DFT results

Calculations on Au4Li2Pd (space group Immm) with r2SCAN meta-GGA yield a D_calc of 13.50 g/cm³, an average nearest-neighbor distance ⟨dNN⟩ of 2.787 angstrom, a length of lattice vector a of 2.809 angstrom, a b of 3.987 angstrom, a cell parameter along the c axis of 19.95 angstrom and a mean separation ⟨d⟩ between lithium and its 12 closest neighbors of 2.819 angstrom.

With r2SCAN meta-GGA, we obtain for ZnB2CrO6 (space group #148) (remark: doubtful: the average over energy may be far from the value at the Fermi level itself, and can even change the other way) a near-Fermi-level density of states (DOS, window half-width ≈ 0.4 eV) of 0.196 states/eV per atom and a spin polarization around the Fermi energy of 99.17 %.

Calculations on Zn2NI (space group #62) with DFT (PBEsol) yield a theoretical bandgap energy of 1.86 eV.

Calculations on a (101) slab of LaAuO (space group #129) (10.6 Å thin film) with HSE06 hybrid DFT yield an EA of 3.23 eV.

Calculations on the (10-11) surface of V7Co6 (space group R-3m) (11.9 Å film) with HSE06 hybrid DFT yield a theoretical bandgap energy of 0.00 eV.

Calculations on Hg substituting for Cd in double perovskite Ba2CdWO6 (space group Fm-3m) (1 in 4) with DFT (PBEsol) yield a theoretical widest DOS gap near the Fermi level EF of 2.499 eV and a theoretical energy separation between the highest filled and lowest empty states of 2.499 eV.

Calculations on Ca6Ir6Al2Ga (space group #71) with vdW-DF-C09 (remark: doubtful: it includes the strain energy of another functional's geometry) yield an excess enthalpy over a mechanical mixture of Immm Ca2Ir2Ga and Immm Ca2Ir2Al of -0.378 meV/atom.

With HSE12, we obtain for Zr substituting for V in TaV2C2 (space group R-3m) (1 in 14) a near-Fermi-level density of states (DOS, window half-width ≈ 0.4 eV) of 0.310 states/eV per atom.

With HSE03, we obtain for Zr3Ru2Si4 (space group C2/m) a near-Fermi-level density of states (DOS, window half-width ≈ 0.4 eV) of 0.409 states/eV per atom.

With r2SCAN meta-GGA, we obtain for a (11-20) slab of BaMgBiH (space group #156) (12.0 Å thin film) a valence band maximum below the vacuum level of 4.26 eV.

With DFT (PBEsol), we obtain for a chlorine-on-selenium substitution (ClSe) (site 1 of 6) in Cs2ZnP2Se6 (space group #2) (substituted fraction x = 1/24) an energy of substitution of -0.31 eV.

Calculations on a titanium-on-silicon substitution (TiSi) in Co3Si (space group #194) (substituted fraction x = 1/6) with mBEEF yield a near-Fermi-level density of states (DOS, window half-width ≈ 0.4 eV) of 0.869 states/eV per atom.

Calculations on the (110) surface of MgCo5Ga4 (space group P4/mmm) (8.1 Å film) with HSE06 hybrid DFT (remark: doubtful) yield a largest atomic spin magnetic moment of 1.922 Bohr magnetons.

With BLYP, we obtain for a (100) slab of LiAuS2 (space group #12) (13.4 Å thin film) a theoretical minimum direct energy gap of 1.095 eV.

Calculations on a (100) slab of Ca2BeN2 (space group #139) (3.5 Å thin film) with r2SCAN meta-GGA yield an average nearest-neighbor distance ⟨dNN⟩ of 1.805 angstrom, a slab thickness d between the centres of the outermost atoms of 2.479 angstrom and a shortest interatomic distance d_min of 1.533 angstrom.

Calculations on ScRhCuSi2 (space group #119) with SCAN+rVV10 yield a near-Fermi-level density of states (DOS, window half-width ≈ 0.4 eV) of 0.545 states/eV per atom.

Calculations on Ba2GeO4 (space group #11) with vdW-DF yield a theoretical widest DOS gap near the Fermi level EF of 4.072 eV and a theoretical energy separation between the highest filled and lowest empty states of 4.072 eV.

Calculations on a germanium-on-aluminum substitution (GeAl) (next to 12 Al) in CuAl4 (space group #139) (substituted fraction x = 1/20) with AM05 yield a near-Fermi-level density of states (DOS, window half-width ≈ 0.4 eV) of 0.330 states/eV per atom.

Calculations on the (0001) surface of Fe9PtPd2 (space group P-3m1) (19.1 Å film) with MACE-MPA-0 (machine-learned potential) yield a surface energy γ of 1.75 J/m².

With HSE06 hybrid DFT, we obtain for a (11-20) slab of AuCoS2 (space group #166) (10.0 Å thin film) a valence band maximum below the vacuum level of 6.13 eV.

With SevenNet-0 (machine-learned potential), we obtain for a (110) slab of ordered PbS0.25Se0.5Te0.25 (space group #123) (15.4 Å thin film) a surface energy γ of 0.12 J/m².

With optB88-vdW, we obtain for a neutral yttrium antisite on the lead site (YPb) in Y5NiPb3 (space group #193) (36-atom supercell, elemental reference states) (remark: doubtful: it includes the strain energy of another functional's geometry) an energy of formation of 2.32 eV.

With DFT-LDA, we obtain for the (010) surface of CaRh2B2 (space group Fddd) (4.6 Å film) (remark: doubtful: it includes the strain energy of another functional's geometry) a surface energy γ of 1.99 J/m².

Calculations on an arsenic-on-germanium substitution (AsGe) (site 3 of 7) in Sn3Ge7Si2 (space group #8) (substituted fraction x = 1/21) with r²SCAN+rVV10 yield a near-Fermi-level density of states (DOS, window half-width ≈ 0.4 eV) of 0.154 states/eV per atom.

With PET-OMAD-S (machine-learned potential), we obtain for a (10-10) slab of IrAl2 (space group #189) (6.1 Å thin film) a surface energy γ of 1.92 J/m².

Calculations on the neutral titanium vacancy (VTi) (next to 4 Ge, 6 Si and 4 Ta) in ordered TiTaGe1.5Si2.5 (space group #5) (periodic cell with 24 atoms) with MS1 yield a near-Fermi-level density of states (DOS, window half-width ≈ 0.4 eV) of 0.300 states/eV per atom.

Calculations on a (001) slab of FeCo6Ni2 (space group #71) (10.5 Å thin film) with PBEsol+DMFT yield a largest lasting magnetic moment of any d shell in the paramagnetic regime of 2.067 Bohr magnetons and a max. instantaneous d moment of 2.505 Bohr magnetons.

With DFT-LDA, we obtain for a (0001) slab of Rh3Pt (space group #194) (6.6 Å thin film) a work function Φ of 5.75 eV.

Calculations on the (100) surface of LaRuGe3 (space group I4mm) (4.4 Å film) with r2SCAN meta-GGA yield a surface energy γ of 1.18 J/m².

With WC, we obtain for a silver-on-calcium substitution (AgCa) in Ca2TeF2 (space group #139) (substituted fraction x = 1/10) an energy of substitution of 4.67 eV.

Calculations on a nitrogen-on-boron substitution (NB) (site 2 of 3) in HfFeB4 (space group #65) (substituted fraction x = 1/16) with PBEsol+DMFT yield a largest lasting magnetic moment of any d shell in the paramagnetic regime of 0.303 Bohr magnetons and a max. instantaneous d moment of 1.712 Bohr magnetons.

Calculations on B8 AlP with LAK yield a near-Fermi-level density of states (DOS, window half-width ≈ 0.4 eV) of 0.136 states/eV per atom.